Computed values

| Formula | Space group | System | Theory | Remark | Surface energy [J/m2] |
|---|---|---|---|---|---|
| KF | Fm-3m | (001) surface, 8.1 Å film | TPSS | doubtful: it includes the strain energy of another functional's geometry | 0.15 |